Calculated properties

We ran DFT (PBEsol) on a neutral lattice vacancy (site 2 of 2) in R8 Ge (32-atom cell) and found that its mean radial shift ⟨Δr⟩ of the defect's first neighbours (negative if inward) is -0.102 Å and its maximum displacement of a host atom from its unrelaxed position is 0.728 Å.
When a neutral N-site vacancy (next to 1 Hf and 5 Ti) in HfTi4N5 in C2/m (30-atom cell) is calculated with DFT (PBEsol), the mean radial shift ⟨Δr⟩ of the defect's first neighbours (negative if inward) is 0.071 Å and the maximum displacement of a host atom from its unrelaxed position is 0.086 Å.
We ran DFT (PBEsol) on a neutral Pd-on-P antisite in BaPd2PAs in P4/mmm (30-atom cell) and found that its mean radial shift ⟨Δr⟩ of the defect's first neighbours (negative if inward) is -0.040 Å and its maximum displacement of a host atom from its unrelaxed position is 0.368 Å.
When a neutral Zn vacancy (site 2 of 3) in CdZn6O7 in C2/m (42-atom cell) is calculated with DFT (PBE), the mean radial shift ⟨Δr⟩ of the defect's first neighbours (negative if inward) is 0.180 Å and the maximum displacement of a host atom from its unrelaxed position is 0.244 Å.
When a neutral Cd vacancy in spinel CdIn2O4 in Fd-3m (28-atom cell) is calculated with DFT (PBE), the mean radial shift ⟨Δr⟩ of the defect's first neighbours (negative if inward) is 0.124 Å and the maximum displacement of a host atom from its unrelaxed position is 0.132 Å.
We ran DFT (PBEsol) on a neutral B vacancy (next to 3 N) in B6PN5 in P31m (36-atom cell) and found that its mean radial shift ⟨Δr⟩ of the defect's first neighbours (negative if inward) is 0.297 Å and its maximum displacement of a host atom from its unrelaxed position is 0.418 Å.
When a neutral Te-site vacancy (next to 3 Ge and 3 Sb) in Ge2SbAsTe5 in P3m1 (36-atom cell) is calculated with rev-vdW-DF2, the mean radial shift ⟨Δr⟩ of the defect's first neighbours (negative if inward) is -0.079 Å and the maximum displacement of a host atom from its unrelaxed position is 0.218 Å.
We ran DFT (PBEsol) on a neutral P-site vacancy in In3PAs2 in P3m1 (24-atom cell) and found that its mean radial shift ⟨Δr⟩ of the defect's first neighbours (negative if inward) is -0.205 Å and its maximum displacement of a host atom from its unrelaxed position is 0.703 Å.